Crystal; Case; Method; Remark; Result; experiment
product complex (PC) for the ligand exchange TiF4(g) + SiH(CH3)3(g) → TiHF3(g) + SiF(CH3)3(g); multiplicity: singlet; ωB97X-D3(BJ); -; "entropy with respect to the infinitely separated reactants (298 K, 1 bar) -134.4 J/(mol K); Hirshfeld group charge Q of the atoms originating from the first reactant -0.20 e"; -
gaseous Ga(GeH3)Cl2; name: dichloro(germyl)gallium; ωB97M-V//ωB97X-D3(BJ); -; root-mean-square radius of the excess electron's orbital at the optimized anion geometry 2.2 angstrom; -
dehydrated amorphous SiO2 with strained, exposed Si sites and 1.4 free OH/nm²; "C atom (in C5H7O2; bonded to 3 H and C; C-C 1.49 Å) of reacted acetylacetone (enol) (split into C5H7O2 (on Si) and H (on O)), surface coverage 0.69 nm⁻²"; PBEsol ΔSCF on r2SCAN+rVV10 geometries; "its lab check passed, but had no case like this; one small patch, and a learned potential made the glass; the surface is metastable, as it has a lower form; other products may be lower"; EB(C 1s) (adsorbate-free surface E_vac = 0, calibrated to one experimental line) 291.02 eV; -
isolated V⁰–Sr⁰ atom pair; energetically most favorable electronic state identified; scalar-relativistic r2SCAN; -; "ΔE from the lowest to the next-lowest electronic configuration found at R = 1.5 Å 0.08 eV; ΔE from the lowest to the next-lowest electronic configuration found at R = 1.6 Å 0.21 eV; ΔE from the lowest to the next-lowest electronic configuration found at R = 1.8 Å 0.70 eV; ΔE from the lowest to the next-lowest electronic configuration found at R = 2 Å 0.62 eV; ΔE from the lowest to the next-lowest electronic configuration found at R = 2.2 Å 0.41 eV; ΔE from the lowest to the next-lowest electronic configuration found at R = 2.4 Å 0.34 eV"; -
elemental silicon; substitutional As dopant (As_Si); DD-RSH-CAM; "a less sure level; may be too deep; this method missed its lab check"; "(+/0) defect level above the top of the valence band 1.04 eV; (+/0) defect level below the bottom of the conduction band 0.05 eV"; "Si (Fd-3m): defect level below the conduction band 53.7 meV, or 0.0537 eV (for As, donor, substitutional); Si (diamond, Fd-3m): defect level below the conduction band 0.054 eV (for As, donor)"
H-covered Si(001)-2×1; "reaction BCl3(g) + H* → BCl2* + HCl(g) (exchange with a surface group; the two bonds swap partners) at a surface Ge atom next to Ge, 2.36 nm² cell"; r2SCAN+rVV10; -; "ZPE shift of the forward reaction barrier, from the adsorbed state -0.07 eV; ZPE contribution to the saddle-point energy relative to the separated reactants -0.06 eV; change in the pre-reaction adsorption energy on including ZPE 0.01 eV; change in the reaction energy on including ZPE, for separated reactants going to separated products -0.04 eV"; -
single Co adatom on the Cu(100) surface whose outermost layer is one-quarter Ni; -; transition-state theory on PBEsol with r2SCAN+rVV10's prefactor; "not checked against measurements; the added element's arrangement is assumed; the prefactor is assumed, and may be tenfold off"; "kex per path, adatom ↔ surface atom (T = 25 °C) 0.0086 s⁻¹; kex per path, adatom ↔ surface atom (T = 100 °C) 7.6 s⁻¹; kex per path, adatom ↔ surface atom (T = 250 °C) 17000 s⁻¹; kex per path, adatom ↔ surface atom (T = 400 °C) 1.3e+06 s⁻¹"; -
β-Si3N4(0001) covered with NH2 (6.0 nm⁻²) and NH (6.0 nm⁻²); "band of the bend of NH bonded to two Si (the lower in wavenumber of 2 such; one mode per cell) at the reacting site after the step N-H* + MoF6 → N-MoF5* + HF, 1.5 nm² per periodic cell"; r2SCAN+rVV10; "such values missed their lab check in r2SCAN+rVV10; the product may have lower forms"; harmonic wavenumber 743 cm-1; -
gas-phase dissociation TiCl3(OMe) → TiCl3 + OCH3; -; PBE0-D3(BJ)//ωB97X-D3(BJ); not checked against measurements; bond dissociation energy at 0 K 3.88 eV; -
clean C54-TiSi2(001); "reaction EtOH → OEt* + H* (by O-H scission; EtOH = ethanol), in-plane cell area 1.57 nm²"; rev-vdW-DF2//r2SCAN+rVV10; "not checked against measurements; other bonds change too; the slab has a lower form"; ΔE_rxn (separated reactants → adsorbed products) -1.89 eV; -
an O vacancy with added N near the interface of amorphous SiO2 on amorphous InGaZnO4; 0.8 Å into the amorphous InGaZnO4 from interface 1; r2SCAN meta-GGA; "one site in one model; shallow levels aren't counted; the passivant doesn't stay bonded at the defect; includes a wider rearrangement of the stack; its depth differs with its charge"; "stable charge state at the VBM of amorphous InGaZnO4 4 e; thermodynamically stable charge state for EF at the a-InGaZnO4 CBM -1 e"; -
a-InGaZnO (In:Ga:Zn = 4:1:1); "O atom (neighbours Zn at 1.94 Å (which has 5 O), In at 2.04 Å (6 O), In at 2.05 Å (5 O); 3.16 Å from the defect) at an O vacancy (charge 0; the missing O was bonded to 3 In and 1 Zn; nearest metals In at 1.9 Å, In at 2.0 Å, In at 2.4 Å, Zn at 2.7 Å and Ga at 3.6 Å), spectral broadening 1 eV, measured ZnO peak used as the energy calibration standard"; r2SCAN with a full core hole; "such values missed their lab check; a learned potential made the glass; it may ionize in a larger cell"; "onset energy of the oxygen K-edge NEXAFS spectrum at the 0.25 Mb level 531.33 eV; centroid energy of the O K-edge absorption spectrum between 528 and 548 eV 538.62 eV; X-ray absorption peak energy Ep (O K edge, 1st of 4 peaks) 533.3 eV; O K-edge absorption peak energy (2nd of 4 peaks) 536.4 eV; O K-edge XANES peak position (peak 3 of 4) 539.3 eV; position of the 4th of 4 absorption peaks at the O K edge 543.2 eV"; -